Simulation summary

We ran r2SCAN on S substituting for P in In4NP2As (space group Pmm2) (1 in 8) and found that its lattice constant a is 4.056 Å, its lattice constant b is 8.165 Å, its lattice constant c is 5.682 Å, its mean distance from the doped site to its 4 nearest neighbours is 2.629 Å and its change in volume per atom is 0.576 %.